cadmium tin telluride (Cd4SnTe5) [Imm2] was studied in PET-OMat-S (machine-learned potential), where its average volume per atom equals 38.4 A^3/atom. LiVPtCd intermetallic [F-43m] was studied in HSE06, where its average volume per atom equals 14.9 A^3/atom. Within r2SCAN, Lu2Ge2Te7 [C2/m] is found to have an average volume per atom of 36.5 A^3/atom. Within HSE06, InCdPS [R3m] is found to have an average volume per atom of 25.6 A^3/atom. Within PBEsol, CoCuSn2 [P-3m1] is found to have an average volume per atom of 17.3 A^3/atom. Fe2Pt2Pd5 intermetallic [C2/m] (no spin) was studied in PBEsol, where its average volume per atom equals 13.7 A^3/atom. Cr4Al11 intermetallic [P-1] (at 4 GPa) was studied in PBEsol (remark: doubtful: the cells may differ in a second way, such as a distortion that only some of them made, so their differences needn't come from the stated change), where its average volume per atom equals 13.8 A^3/atom. B7P2AsSb4 [R3m] was studied in PET-MAD-S 1.6 (machine-learned potential), where its average volume per atom equals 15.6 A^3/atom.